DFT results

## monoclinic BaHfWN4(110) [P21/m], 7.9-Å-thick slab
DFT (PBEsol) results
surface energy: 0.9 J/m²

## orthorhombic Pd4Ge(100) [Cmmm], 8.0-Å-thick slab
r2SCAN meta-GGA results
surface energy: 1.4 J/m²

## RuZn2Si [P63/mmc], (10-10) surface, 10.3 Å film
BEEF-vdW results
remark: doubtful: it includes the strain energy of another functional's geometry
surface energy: 1.7 J/m²

## TiVMo2N4 [P3m1], (11-20) surface, 5.6 Å film
DFT (PBEsol) results
surface energy: 2.7 J/m²

## tetragonal TiNi4Al5(110) [P4/mmm], 6.0-Å-thick slab
MEAM (force field) results
surface energy: 1.6 J/m²

## monoclinic MgCd4Se2Te3(010) [Cm], 4.5-Å-thick slab
DFT (PBEsol) results
surface energy: 0.3 J/m²

## tetragonal CaZr4Zn5(110) [P4/mmm], 9.5-Å-thick slab
DFT (PBEsol) results
surface energy: 1.5 J/m²

## monoclinic Cs2BaCd2Se4(010) [C2/m], 8.9-Å-thick slab
HSE06 hybrid DFT results
surface energy: 0.4 J/m²

## orthorhombic WMoC2(100) [Imm2], 7.2-Å-thick slab
HSE06 hybrid DFT results
remark: doubtful: it includes the strain energy of another functional's geometry
surface energy: 4.0 J/m²

## tetragonal Y2ScIn2(101) [P4/mbm], 7.6-Å-thick slab
DFT (PBEsol) results
surface energy: 1.3 J/m²

## tetragonal Ta3Mo5(100) [I4mm], 11.2-Å-thick slab
BEEF-vdW results
remark: doubtful: it includes the strain energy of another functional's geometry
surface energy: 2.9 J/m²

## hexagonal delafossite YCuO2(11-20), 8.8-Å-thick slab
DFT (PBEsol) results
surface energy: 1.1 J/m²